DFT-LDA gives rock-salt tantalum(IV) carbide (-1.5% uniaxial strain along [111]) (remark: doubtful: it includes the strain energy of another functional's geometry) an E_strain of 0.186 meV atom⁻¹.
SevenNet-0+D3(BJ) (machine-learned potential) predicts that ordered Mg0.5Zn0.5F2 (P-421m) (+2% biaxial strain in the (001) plane, other dimensions held) has an E_strain of 5.772 meV atom⁻¹ and a mean biaxial stress (tension positive) of 3.792 GPa.
PBE+D3(BJ) gives YTaBr7Cl (P1) (+1.2% biaxial strain in the (100) plane) an E_strain of 0.331 meV atom⁻¹ and a mean biaxial stress (tension positive) of 0.239 GPa.
CHGNet 0.3.0 (machine-learned potential) predicts that Fe2Co3Ni3 (Pmmm) (+3% biaxial strain in the (001) plane) has an E_strain of 4.410 meV atom⁻¹ and a mean biaxial stress (tension positive) of 1.981 GPa.